Simulation summary

- Cr1 La1 O6 Te1 (P-31c): r2SCAN+U free path beyond which half of the heat is carried at 300 K by the Boltzmann equation in r2SCAN+U 25.2 nm, share of the heat-carrying phonons' scattering that is by four-phonon collisions at 300 K by the Boltzmann equation in r2SCAN+U 4.0 %, rise in the lattice thermal conductivity in r2SCAN+U at 300 K with one isotope of each element 0.7 %
- potassium iron platinum oxide (KFePtO4) (P-1): r2SCAN+U free path beyond which half of the heat is carried at 300 K by the Boltzmann equation in r2SCAN+U 39.4 nm, share of the heat-carrying phonons' scattering that is by four-phonon collisions at 300 K by the Boltzmann equation in r2SCAN+U 8.6 %
- Ni9O14 (R3): r2SCAN+U free path beyond which half of the heat is carried at 300 K by the Boltzmann equation in r2SCAN+U 107.4 nm, share of the heat-carrying phonons' scattering that is by four-phonon collisions at 300 K by the Boltzmann equation in r2SCAN+U 2.1 %
- zinc nickel oxide (ZnNi4O5) (C2/m): r2SCAN+U free path beyond which half of the heat is carried at 300 K by the Boltzmann equation in r2SCAN+U 117.4 nm, share of the heat-carrying phonons' scattering that is by four-phonon collisions at 300 K by the Boltzmann equation in r2SCAN+U 8.2 %
- gallium vanadium oxide (Ga4V2O9) (P-3c1): r2SCAN+U free path beyond which half of the heat is carried at 300 K by the Boltzmann equation in r2SCAN+U 22.0 nm, share of the heat-carrying phonons' scattering that is by four-phonon collisions at 300 K by the Boltzmann equation in r2SCAN+U 5.1 %
- tantalum vanadium oxide (Ta2V4O9) (P3c1): r2SCAN+U free path beyond which half of the heat is carried at 300 K by the Boltzmann equation in r2SCAN+U 121.8 nm, share of the heat-carrying phonons' scattering that is by four-phonon collisions at 300 K by the Boltzmann equation in r2SCAN+U 2.8 %, share of the lattice thermal conductivity in r2SCAN+U at 300 K that is left in grains of 50 nm 35 %
- calcium copper platinum oxide (CaCuPt2O6) (C2/m): r2SCAN+U free path beyond which half of the heat is carried at 300 K by the Boltzmann equation in r2SCAN+U 65.9 nm, share of the heat-carrying phonons' scattering that is by four-phonon collisions at 300 K by the Boltzmann equation in r2SCAN+U 6.0 %
- chromium titanium vanadium oxide (Cr2TiV2O10) (Pc): r2SCAN+U free path beyond which half of the heat is carried at 300 K by the Boltzmann equation in r2SCAN+U 51.3 nm, share of the heat-carrying phonons' scattering that is by four-phonon collisions at 300 K by the Boltzmann equation in r2SCAN+U 4.9 %
- PbCu2WO6 (Cmcm): r2SCAN+U free path beyond which half of the heat is carried at 300 K by the Boltzmann equation in r2SCAN+U 19.2 nm, share of the heat-carrying phonons' scattering that is by four-phonon collisions at 300 K by the Boltzmann equation in r2SCAN+U 23.4 %
- Mn2 Na1 O12 Pb2 V3 (I-42d): r2SCAN+U free path beyond which half of the heat is carried at 300 K by the Boltzmann equation in r2SCAN+U 27.5 nm, share of the heat-carrying phonons' scattering that is by four-phonon collisions at 300 K by the Boltzmann equation in r2SCAN+U 16.1 %